Q: What does PET-OMat-S (machine-learned potential) give for rhombohedral ordered Mg<sub>0.4</sub>Zn<sub>0.6</sub>S<sub>0.2</sub>Se<sub>0.8</sub> (R3m, #160) (-0.8% biaxial strain in the (10-10) plane)?
A: The lowest optical phonon frequency at Γ (imaginary shown as negative) is 35.01 cm-1.

Q: What does DFT (PBEsol) give for zinc-blende MgSe (F-43m)?
A: The volume is 26.2 Å^3/atom.